DFT results

According to DD-RSH-CAM, a nitrogen interstitial defect in ZnSe (zinc selenide) (remark: a lower state may be missing; this method missed its lab check) has a (+/0) CTL above the VBM of 0.97 eV, a (+/0) CTL below the CBM of 2.11 eV, a (0/-) CTL above the VBM of 2.35 eV and a (0/-) CTL below the CBM of 0.73 eV. At the r2SCAN+rVV10 with HSE06 band edges level, an aluminum interstitial defect in ZnTe (zinc telluride) (remark: a lower state may be missing; the guest may have taken a host atom's site; spin-orbit coupling matters here, and is left out; a charge may not be stable) shows a (+/-) CTL above the VBM of 2.25 eV and a (+/-) CTL below the CBM of 0.07 eV. At the HSE level, substitutional defect Y_S in an unsupported 2H-WS2 sheet one monolayer thick (remark: such values missed their lab check) shows a (+/0) CTL above the VBM of 0.62 eV, a (+/0) CTL below the CBM of 1.74 eV, an ε(+1/0) − E_vac of -5.49 eV, a (0/-) CTL above the VBM of 1.80 eV, a (0/-) CTL below the CBM of 0.56 eV and an ε(0/-1) − E_vac of -4.32 eV. At the HSE level, beryllium atom replacing indium in a free-standing InSe monolayer (remark: such values missed their lab check) shows a (+/0) CTL above the VBM of 0.97 eV, a (+/0) CTL below the CBM of 1.29 eV, an ε(+1/0) − E_vac of -5.46 eV, a (0/-) CTL above the VBM of 1.20 eV, a (0/-) CTL below the CBM of 1.07 eV and an ε(0/-1) − E_vac of -5.24 eV. At the HSE level, an aluminum atom occupying an arsenic lattice site in monoclinic As2Se3 (space group P21/c, no. 14) (4e Wyckoff site, 3 Se neighbours, mean distance 2.42 Å) (remark: a charge may not be stable; a lower state may be missing) shows a (0/2-) CTL above the VBM of 1.88 eV and a (0/2-) CTL below the CBM of 0.18 eV. According to DD-RSH-CAM, an indium atom occupying a hafnium lattice site in ordered Hf0.5Zr0.5O2 (space group P21, no. 4) (atomically ordered alloy) (remark: this method missed its lab check) has a (+/-) CTL above the VBM of 1.68 eV and a (+/-) CTL below the CBM of 5.06 eV. At the HISS level, a tellurium atom occupying an oxygen lattice site in baddeleyite (ZrO2) (at the O site with 3 Zr neighbors (average distance 2.09 Å), spin moment 0 μB in the 0 charge state and 1 μB in the -1 charge state) (remark: this method missed its lab check) shows a (0/-) CTL above the VBM of 5.63 eV and a (0/-) CTL below the CBM of 0.51 eV. At the rev-vdW-DF2 level, substitutional Re on the Hf site in freestanding 1T-HfS2 monolayer (remark: such values missed their lab check) shows a (0/-) CTL above the VBM of 1.05 eV, a (0/-) CTL below the CBM of 0.17 eV, an ε(0/-1) − E_vac of -5.47 eV, a (-/2-) CTL above the VBM of 1.49 eV, a (-/2-) CTL below the CBM of -0.27 eV and an ε(-1/-2) − E_vac of -5.03 eV.